DFT results

At the r²SCAN+rVV10 level, aniline adsorbed on Ru(0001)-(1×1)-H with H in fcc sites (1.01 nm² cell) shows a closest N···Ru contact, N of the molecule to Ru of the surface of 3.54 Å and a Bader net charge of the adsorbate of 0.11 e.